Simulation summary

Formula; Case; Theory; Remark; Result
zircon (ZrSiO4); interstitial fluorine atom, most stable configuration on the diffusion path; DD-r2SCAN; "a rival form or path lies close; not checked against measurements"; "defect relaxation volume in charge state +1 at EF = E_VBM 8.2 Å^3; charge-state +1 relaxation volume, Fermi level pinned to the conduction band edge 12.5 Å^3"
In2O3 in the amorphous phase; "O atom (neighbours In at 2.07 Å (which has 5 O), In at 2.12 Å (6 O), In at 2.15 Å (6 O); 2.21 Å from the defect) at an O vacancy (charge +2; the missing O was bonded to 3 In; nearest metals In at 2.0 Å, In at 2.1 Å, In at 2.2 Å, In at 3.4 Å and In at 3.6 Å)"; r2SCAN; "not checked against measurements; a learned potential made the glass; without the cell's charged background, about 0.2 eV higher per unit of positive charge; with the core hole its sign may differ"; "O 1s BE shift (initial state only) vs. mean O BE of the defect-free film 0.29 eV; change in the atom's initial-state O 1s binding energy on introducing the defect 0.46 eV"
indium vacancy near the Al2O3/In0.5Ga0.5As(110) interface; depth 2.6 Å in In0.5Ga0.5As from interface 2, the lower (110) In0.5Ga0.5As face in contact with Al2O3, bonded to 4 As; HSE06; "one site in one model; includes a wider rearrangement of the stack; the carrier is trapped on other atoms nearby; the defect moves or rebonds away from this site; not converged with the cell's size; a charge may be bound only by the small cell; an unsure charge correction; this method missed its lab check"; U_eff = E(q+1) + E(q−1) − 2E(q) at q = -2 -0.51 eV
bare hexagonal La2O3(0001); ordered monolayer of the amine C8H19N (R-NH2 → RNH2*, R = octyl), 2.99 molecules per nm², 2 per cell; rev-vdW-DF2; not checked against measurements; "energy change per molecule on reaction of the gas with the uncoated surface (negative if energy is released) -1.26 eV; SAM formation energy per area vs the unfunctionalized surface and gas-phase precursor (favorable when negative) -3.8 eV/nm²"
an extra Ta atom in amorphous Ta39Al14N47; relaxed from the largest voids, mean over sites; RPBE on r2SCAN geometries; "the same calculation in r2SCAN missed its lab check; a learned potential made the glass; single hops understate the barrier to diffusion"; "lowest barrier for a single hop 1.67 eV; solution energy at the saddle point of the lowest-barrier hop, relative to bulk Ta 3.01 eV"
periodic (111) heterostructure of alternating BaTiO3 and BaZrO3 perovskite layers; 3 and 1 cation planes in turn, stress-free, space group Cm, pseudocubic axes a ≤ b ≤ c; PBEsol on r2SCAN+rVV10 geometries; "not checked against measurements; functionals give different space groups"; "average barium Born charge along a 2.77 e; avg. Ba Born effective charge (BEC, bb component) 2.77 e; mean Z*cc(Ba) 2.79 e; average titanium Born charge along a 6.53 e; avg. Ti Born effective charge (BEC, bb component) 6.53 e; mean Z*cc(Ti) 6.21 e"
bare Ru(0001); intact adsorbed Zr(NEtMe)4, coverage 0.63 per nm²; r2SCAN on r2SCAN+rVV10 geometries; -; Φ (with adsorbate) 3.42 eV
structurally distorted (100)-oriented cubic TaN with a bare surface; "surface N atom (bonded to 5 Ta, and to Ti of the adsorbate; 0.6 Å below the adsorbate-free surface's top heavy atom) beside intact adsorbed Ti(OiPr)4, surface coverage 0.65 nm⁻²"; r2SCAN on r2SCAN+rVV10 geometries; "the thin slab distorts; the surface is metastable, as it has a lower form"; "ground-state QTAIM charge of N -1.82 e; N Bader charge (core-hole state, incl. hole charge) -1.50 e"
gas-phase dissociation La(allyl)3 → La(allyl)2 + allyl; -; r2SCAN-D4//ωB97X-D3(BJ); not checked against measurements; bond cleavage energy at 0 K 2.73 eV
β-Ga2O3(010) slab with a fluorinated surface holding 11.6 F per nm²; ligand transfer F* + SiH2Cl2 → Cl* + SiH2FCl, which hands Cl to a top Ga atom (originally bonded to 3 F and 2 O), lateral cell area of 1.37 nm²; HSE06-D3(BJ)//r2SCAN+rVV10; "not checked against measurements; the surface is metastable, as it has a lower form"; "ΔE_ads before reaction (negative if bound) -0.80 eV; ΔE from separated reactants to adsorbed products, prior to desorption -0.94 eV"
C dangling bond (backed by three Si, a C adatom over a second-layer C) with added F near the interface of nitrided SiO2 on the polar faces of 4H-SiC; nitrided SiO2/4H-SiC(0001) Si-face interface 1, 0.4 Å into the amorphous SiO2; TASK; "one site in one model; one charge is only metastable; a lower structure may be missing; the same calculation in HSE06 missed its lab check"; "thermodynamic transition level ε(+2/0) relative to the 4H-SiC valence band maximum -0.70 eV; thermodynamic transition level ε(+1/0) relative to the 4H-SiC valence band maximum -2.30 eV"
amorphous phase of In-Ga-Zn-O with 10:1:1 cation stoichiometry; "O atom (bonded to 3 In and 1 Zn; 3.23 Å from the defect) at an O vacancy with one H 3.3 Å away (charge -1; as H on metal; the missing O was bonded to 2 Ga and 1 Zn; the metals nearest to the vacant site are Ga at 1.6 Å, In at 2.0 Å, Ga at 2.2 Å, Zn at 3.3 Å and In at 3.7 Å)"; r2SCAN; "not checked against measurements; a learned potential made the glass; it may ionize in a larger cell; metals trap two of the electrons, and in HSE06 such forms are almost never as stable as charge +1; includes a lasting rearrangement of the glass; without the cell's charged background, about 0.2 eV higher per unit of positive charge; with the core hole its sign may differ"; "O 1s BE shift (initial state only) vs. mean O BE of the defect-free film 0.14 eV; change in the atom's initial-state O 1s binding energy on introducing the defect 0.04 eV"